Simulation summary

Ir2AgZn5 in I4/mmm, +1% [100] uniaxial strain, lateral dimensions fixed / DFT-LDA / density of states within about 0.2 eV of the Fermi level 0.408 states/eV per atom
MoCo3Si4 in R3, +1.5% (10-10) biaxial strain / GGA-PBEsol / volume 11.9 Å³/atom
SnV2Te3Se3 in P3m1 / r2SCAN+D3(BJ) / magnetic moment 0.27 μB/atom
Rb4ZrTiP4 in I222 / GGA-PBEsol / electron effective mass 1.34 m_e
ZnAl2SnN4 in Pm, Pm order with 62% unlike pairs / r²SCAN / volume 11.9 Å³/atom
Mo2Mn2FeCoGa2 in P-4m2 / PBEsol+DMFT / calculated band gap 0.00 eV
Rb2IrBr5 in P4/mmm / MACE-MPA-0 (machine-learned potential) / elastic constant C44 2.57 GPa / Poisson's ratio (Hill average) 0.266 / longitudinal speed of sound in a polycrystal 1.898 km/s / transverse speed of sound in a polycrystal 1.073 km/s / elastic Debye temperature 106.5 K
Pb3HgSe2Te2 in Amm2 / DFT-LDA (remark: doubtful: the gap is so narrow that the bands may be crossed or inverted) / calculated smallest direct gap 0.252 eV
Sn3Zr2SSe9 in P3m1 / HSEsol / calculated band gap 0.86 eV
Nb4MoIr3 in I4/mmm / r2SCAN+SOC (remark: doubtful: it includes the strain energy of another functional's geometry) / formation energy -0.33 eV/atom
In2Ga4PSb5 in P3m1 / r2SCAN+D4 / formation energy -0.16 eV/atom
MnAu6Cd in C2/m / MS1 / magnetic moment 0.55 μB/atom